DFT results

Formula	Symmetry	Theory	Energy of mixing from TaRh3 and NbRh3 in the Pm-3m structure [meV/atom]
TaNbRh6	P4/mmm	MACE-MPA-0 (machine-learned potential)	-2.308